Calculations on TbTmGeCl2 (space group P3m1) with r2SCAN+rVV10 shifted to the HSE06 gap (remark: 4f levels left out) yield a calculated onset above band gap of 0.55 eV, an onset of direct absorption at 10 per μm of 0.97 eV, a direct absorption at 589 nm of 38 per μm and an efficiency of an ideal solar cell 0.5 μm thick by direct absorption of 5.9 %. Calculations on Hf3Pt12Au (space group P4/mmm) with r2SCAN yield a plasma frequency of 3.56 eV, a rms Fermi velocity of 3.94 ×10⁵ m/s, a resistivity times mean free path of 17.5 ×10⁻¹⁶ Ω m², a lowest plasma frequency of 2.42 eV, a highest plasma frequency of 4.01 eV and a resistivity times mean free path along best axis of 14.3 ×10⁻¹⁶ Ω m². With r2SCAN, we obtain for EuHfRh2 (space group P4/mmm) a magnetic moment of 1.7 μB per atom. With r2SCAN+rVV10, we obtain for Ba2RhCu2 (space group R-3m) (remark: elastically unstable) a density of 5.59 g/cm³. Calculations on Ba4La2Cu2O9 (space group P-4n2) with r2SCAN yield an electron mass (along c) of 1.1 m_e. With r2SCAN, we obtain for WPt5Cu2 (space group I4/mmm) (remark: metallic, and in good metals electrons carry most of the heat) a bulk over shear modulus of 2.81, a longitudinal sound speed of 4.40 km/s, a transverse sound speed of 2.16 km/s, a mean sound speed of 2.43 km/s, a Debye temperature of 297 K and a minimum lattice thermal conductivity of 0.82 W/(m K). With r2SCAN+rVV10, we obtain for C2H2BF3IN (space group P21/c) a mean Bader basin volume (C) of 8.9 Å³, a mean Bader basin volume (H) of 4.8 Å³, a mean Bader basin volume (B) of 1.1 Å³, a mean Bader basin volume (N) of 17.0 Å³, a mean Bader basin volume (I) of 44.9 Å³ and a mean Bader basin volume (F) of 15.8 Å³. With r2SCAN, we obtain for SrCa2Pt7B2 (space group R-3m) a formation energy of -0.9 eV per atom.